Compound & Space group & Functional & Remark & Energy of mixing from Ca3NbO4 and Sr3NbO4 in the Pm-3m structure [meV/atom] \\
\hline
ordered Sr2.5Ca0.5NbO4 & I4/mmm & GGA-PBEsol & doubtful: the cell and its end members may not have kept one structure & 10.42 \\
ordered Sr0.5Ca2.5NbO4 & I4/mmm & GGA-PBE & doubtful: it includes the strain energy of another functional's geometry & 12.05 \\